ThBi (R-3m), +1% uniaxial strain along [0001] by DFT-PBEsol (remark: doubtful) => energy relative to the unstrained cell 0.778 meV/atom
Cr2Ir (Fd-3m) by DFT-r2SCAN => volume 12.2 Å³/atom
Ta2IrGe2 (P4/mbm) by rSCAN => density of states within about 0.2 eV of the Fermi level 0.740 states/eV per atom
KCaClBr2 (Cmcm) by HSE06+BSE => binding energy of the lowest direct exciton 0.922 eV, energy of the lowest bright exciton 5.178 eV, refractive index at 589 nm with excitons 1.888